Calculated properties

We ran optB88-vdW//rev-vdW-DF2 on the elementary step Mo(PF$_{3}$)$_{2}$* + * → Mo(PF$_{3}$)* + PF$_{3}$* on Mo(110) (remark: this method puts whole depositions too far uphill) and found that its ΔE$_{rxn}$ (species adsorbed separately) is 0.37 eV.
We ran rev-vdW-DF2 on r2SCAN+rVV10 geometries on the reaction Si-CH3 + HF → Si-F + CH4 of one molecule with one Si-CH3 bond in hydrogenated amorphous silicon carbide (SiC:H) with 42% H (modelled as Si40C44H60) (at one 1.85 Å bond picked for a low transition state, with the attacked Si bonded to 4 C, and the leaving C to 3 H and 1 Si at angles of 105°, 111° and 116° to the bond) (remark: the same calculation in r2SCAN+rVV10 missed its lab check on reaction energies; the glass is a bond-switching model) and found that its E$_{products}$ − E$_{reactants}$ (free molecule and empty glass as reactants, byproduct removed to the gas phase) is -1.74 eV.
When the reaction [C2H3O2]* + HfCp2Cl2 → Cl* + [C2H3O2]Hf(C5H5)2Cl* (HfCp2Cl2 = dichlorobis(cyclopentadienyl)hafnium) at a full inhibitor layer of acetic acid (bound by AcOH + OH* → C2H3O2* + H2O; 6.7 per nm²), less one molecule per cell, on a-HfO$_{2}$ (6.7 OH/nm²) (A = 1.19 nm² per cell) is calculated with rev-vdW-DF2//r2SCAN+rVV10 (remark: not checked against measurements; one patch of a glass that a learned potential made), the ΔE, separated reactants → adsorbed products is 0.43 eV.
When the Langmuir–Hinshelwood step SiCl* + H* → HCl* + Si* on Co/Si-terminated CoSi(100) is calculated with r2SCAN+rVV10//rev-vdW-DF2 (remark: not checked against measurements; the slab's lower magnetic state isn't used), the ΔE$_{rxn}$ (species adsorbed separately) is 0.96 eV.
When CH$_{3}$C(CH$_{2}$)OH(a) → CH$_{3}$C(CH)OH(a) + H(a) on the Si-terminated (111) face of CoSi$_{2}$ is calculated with optB88-vdW//rev-vdW-DF2 (remark: not checked against measurements), the ΔE$_{rxn}$ (species adsorbed separately) is -0.16 eV.
We ran ωB97M-V//r2SCAN+rVV10 with a CCSD(T) cluster correction on the reaction O-H* + Si2H6 → O-SiH3* + SiH4 on a-Si$_{2}$N$_{2}$O surface with 1.7 NH$_{2}$ nm⁻², 3.4 OH nm⁻² and 3.4 NH nm⁻² (A = 1.18 nm² per cell) (remark: not checked against measurements; its edge-sharing tetrahedra may be unusually reactive; one patch of a glass that a learned potential made; the slab has a lower form) and found that its ΔE, separated reactants → adsorbed products is -1.41 eV, its E(separated products) − E(separated reactants) is -1.15 eV and its desorption energy E$_{des}$ of the gas-phase product is 0.27 eV.
We ran r2SCAN+rVV10//rev-vdW-DF2 on the elementary step SiHI* → SiH* + I* on the Si-terminated (011) surface of MnP-type RhSi (axes b < a < c) (remark: not checked against measurements) and found that its ΔE$_{rxn}$ (species adsorbed separately) is 0.06 eV.
When the step in which adsorbed CH$_{3}$C(CH)O and adsorbed O react to give adsorbed CH$_{3}$C(C)O and adsorbed OH on Co(0001) is calculated with optB88-vdW//rev-vdW-DF2 (remark: not checked against measurements), the ΔE$_{rxn}$ (species adsorbed separately) is 0.44 eV.
When the reaction [C4H9O3P]H* + MoOCl4 → [C4H9O3P]MoOCl3* + HCl at a full inhibitor layer of butylphosphonic acid (bound by BuPO3H2 + OH* → PC4H10O3* + H2O; 5.4 per nm²) on a-Al$_{2}$O$_{3}$ (7.2 OH/nm²) (A = 1.11 nm² per cell) is calculated with HSE06-D3(BJ)//r2SCAN+rVV10 (remark: not checked against measurements; a chelated product may be lower; one patch of a glass that a learned potential made; other bonds change too; the reference layer relaxed to a lower form; the slab has a lower form), the E(separated products) − E(separated reactants) is 1.00 eV.
We ran RPBE//r2SCAN+rVV10 on the reaction SiH2Cl* → SiH2* + Cl* (decomposition of an adsorbed fragment; the group's Cl moves to a surface Si atom that is three or more bonds from its site, and its Si atom bonds to a surface Ge atom that is two bonds from its site) at the two atoms of one dimer (Si-SiH2Cl and Si-Cl) on otherwise adsorbate-free Si$_{0.5}$Ge$_{0.5}$(001) 2×1 surface, epitaxially strained to Si (−2.0%) (A = 2.36 nm² per surface cell) (remark: not checked against measurements; a state with two lone dangling bonds may have a lower, spin-polarized form; one random arrangement of the alloy; the reference surface relaxed to a lower form) and found that its energy of reaction is 0.22 eV.
When the reaction O-H* + HfCp(NMe2)3 → O-Hf(C5H5)(NMe2)2* + HNMe2 (HfCp(NMe2)3 = (cyclopentadienyl)tris(dimethylamido)hafnium) on a-Ta$_{2}$O$_{5}$ (4.7 OH/nm²) (A = 1.27 nm² per cell) is calculated with rev-vdW-DF2//r2SCAN+rVV10 (remark: not checked against measurements; one patch of a glass that a learned potential made; the slab has a lower form), the ΔE, separated reactants → adsorbed products is -2.45 eV, the E(separated products) − E(separated reactants) is -1.63 eV, the reaction energy between isolated reactants and isolated products, surface annealed is -1.71 eV and the desorption energy E$_{des}$ of the gas-phase product is 0.82 eV.
We ran r2SCAN+rVV10//rev-vdW-DF2 on the transfer of one bromine atom from adsorbed Mo(NH)Br$_{4}$ to the Mo/N-terminated β-Mo$_{2}$N(001) surface to leave adsorbed Mo(NH)Br$_{3}$ (remark: this method puts whole depositions too far uphill; the program warned about an electronic state) and found that its ΔE$_{rxn}$ (species adsorbed separately) is -0.94 eV.
We ran HSE06-D3(BJ)//r2SCAN+rVV10 on the reaction In(CH3)3(g) + H* → In(CH3)2* + CH4(g) (exchange with a surface group; the molecule's C atom bonds to the surface group's H atom, and the rest of the molecule stays on the surface) at a surface Al atom on AlN (0001) face covered with adsorbed hydrogen (H on 3 of every 4 surface atoms, 1.00 nm² slab cell) (remark: not checked against measurements; other bonds change too) and found that its E(separated products) − E(separated reactants) is -3.37 eV.
When the decomposition SiClF$_{2}$* → SiF$_{2}$* + Cl* over Ni-terminated δ-Ni$_{2}$Si(100), indexed with b < a < c is calculated with r2SCAN+rVV10//rev-vdW-DF2 (remark: not checked against measurements), the ΔE$_{rxn}$ (species adsorbed separately) is 0.05 eV.
We ran rev-vdW-DF2 on the reaction Ru(C2H5)(CO)* → Ru(C2H5)* + CO* on Ru(10-11) (remark: this method puts whole depositions too far uphill) and found that its ΔE$_{rxn}$ (species adsorbed separately) is -0.28 eV.
When the reaction Si-C + H2O → Si-OH + H-C of one molecule with one Si-C bond in a-SiOCN containing 11 at.% H (Si$_{40}$O$_{40}$N$_{18}$C$_{10}$H$_{14}$ cell) (lowest of all such bonds tested) is calculated with PBE0-D3(BJ) on r2SCAN+rVV10 geometries (remark: the same calculation in r2SCAN+rVV10 missed its lab check on reaction energies; the glass is a bond-switching model), the ΔE$_{r}$ with respect to the isolated gas molecule and the empty glass host (exothermic if < 0) is -3.19 eV.